Calculated properties

According to rev-vdW-DF2, the reaction CH3CH2CHCH2* → CH3CHCHCH2* + H* on Mo(110) has a breaking C-H bond distance at the TS of 1.55 Å, a ν‡ (magnitude of the imaginary frequency, fixed slab) of 901 cm-1, a q<sub>ads</sub>(TS), net Bader charge of -0.89 e and a ZPE difference between transition state and initial state of -0.16 eV.
At the DFT (r2SCAN) level, interstitial H in amorphous In-Zn oxide (In:Zn = 2:1) (charge -1, with H bonded to In at 1.87 Å, In at 1.92 Å, and 2.59 Å from the nearest O) (remark: a learned potential made the glass; this method's wavenumbers just missed their lab check) shows a harmonic ν<sub>max</sub> of H of 1399 cm-1 and a Bader net charge on hydrogen of -0.45 e.
According to r2SCAN+rVV10, tetragonal (P42/nmc) ZrO<sub>2</sub> co-doped with Y on 6.25% and Ti on 3.12% of the cation sites, with compensating vacancies on 1.56% of the O sites (no applied stress, one SQS realization with cell contents Zr<sub>29</sub>Y<sub>2</sub>TiO<sub>63</sub>) has an effective coordination number (ECN) of O of 3.4 and a mean bond length at O sites of 2.153 Å.
At the PBEsol + Boltzmann transport with a constant mean free path level, pyrochlore Bi<sub>2</sub>Ir<sub>2</sub>O<sub>7</sub> (r2SCAN-relaxed structure) (remark: the same calculation in r2SCAN missed its lab check) shows an apparent carrier concentration from the magnitude of the mean Hall coefficient at 295 K of 1.52 ×10²² cm⁻³ and a Hall mobility μ<sub>H</sub> at 295 K per nanometer of mean free path of 1.82 cm² V⁻¹ s⁻¹.